Calculated properties

crystal  case  method  remark  optical mass for E ∥ c in the rigid-band model of the undoped crystal at matched hole density [m₀]  hole optical effective mass perpendicular to c from the rigid bands of the pristine host at equal carrier density [m₀]
2H-WSe2 (P63/mmc) with V on 2% of the W sites (3.2×10²⁰ cm⁻³)  bulk layered crystal, periodic array of neutral dopants, at the undoped r2SCAN+rVV10 lattice, no spin-orbit coupling  TASK on r²SCAN+rVV10 geometries  the same calculation in HSE06 missed its lab check  0.917  0.777